First-principles data

Crystal	Symmetry	System	Method	E_surf [J/m^2]
Heusler SnMnNi2	Fm-3m, #225	(221) surface	DFT (r2SCAN)	1.53